Computed values

formula  symmetry  theory  L*  redness (a*)  CIELAB b*  CIELAB chroma
La4AgAu3  Pm  r2SCAN  81  -1  13  13
GdCu2Ge2  I4/mmm  r2SCAN  76  1  2  2
Zr3Ta3N  Fd-3m  r2SCAN  78  1  -3  3
Nb4VMo  P-3m1  r2SCAN  82  0.00  2  2
Zr5Pd  Cmmm  r2SCAN  80  4  4  5
LaPt6Ge3Si  P-6m2  r2SCAN  74  2  0.00  2
MgIn4Sn3  Immm  r2SCAN  94  0.00  0.00  0.00
La2Au3ZnSn4  P-4m2  r2SCAN  80  0.00  0.00  0.00